DFT results

Th3P4-type U3Sb4, tantalum on the uranium site (TaU), 1/12 substitution by MS-PBEl (remark: doubtful: the cell isn't fully relaxed) -> substitution energy 0.2 eV
Zr3O (No. 167), lead on the zirconium site (PbZr), 1/24 substitution by PBEsol -> density of states within about 0.4 eV of the Fermi level 0.651 states/eV per atom
Sb4S2SeTe3 (Cm), sheet, 1 layer by LDA (remark: doubtful) -> ionization energy 6.1 eV
PbAgAsS3 (No. 14), (001) face, 7.3-Å-thick slab by HISS+SOC -> ionization energy 5.9 eV
Cs2CO3 (No. 14), neutral missing carbon atom (VC), cell size N_atoms = 24 by HSE06 -> theoretical widest gap near the Fermi level 3.632 eV, theoretical gap between filled and empty levels 3.632 eV
RhZr4Ge (No. 97) by HSE06 -> density of states within about 0.2 eV of the Fermi level 0.698 states/eV per atom
CoFe5Mn2 (No. 156), (11-20) face, 6.1-Å-thick slab by PBEsol (remark: doubtful) -> work function 4.2 eV
C15 Ir2Gd, zirconium on the gadolinium site (ZrGd), 1/8 substitution by PBEsol -> substitution energy 0.4 eV
GeAsSe (No. 12), free-standing 2D crystal, 5 layers thick by HSE06+D3 -> theoretical band gap 1.2 eV
Ag3Pt2 (No. 84) by PBEsol (remark: without LO-TO splitting) -> highest zone-center phonon 190 cm⁻¹
Al3Ga2Zn2 (No. 12) by r²SCAN -> formation energy 0.1 eV per atom
RhIrBaB2 (No. 119), (100) face, 3.9-Å-thick slab by r2SCAN+SOC -> surface energy 1.5 J/m²
HfCuAl5 (P4/mmm) by r²SCAN -> density of states within about 0.4 eV of the Fermi level 0.408 states/eV per atom
Ru2Sc3Mg (No. 123), nickel on the ruthenium site (NiRu), 1/8 substitution by r²SCAN -> substitution energy 0.3 eV
MgScPt (Pnma), (001) surface, 8.3 Å film by PBEsol -> theoretical band gap 0.0 eV
Ru6NbTa2Ti3 (No. 139), neutral tantalum-on-titanium antisite defect (TaTi) (site 1 of 2), cell size N_atoms = 24 by r²SCAN -> density of states within about 0.4 eV of the Fermi level 1.109 states/eV per atom